Calculated properties

[PET-OMat-S (machine-learned potential)] monoclinic InGa6N2As5 (No. 8): bulk elastic modulus = 71 GPa
[DD-RSH-CAM] orthorhombic ordered Ga0.25Al0.75P (No. 25), -1.5% equibiaxial strain in (100): calculated minimum direct energy gap = 2.133 eV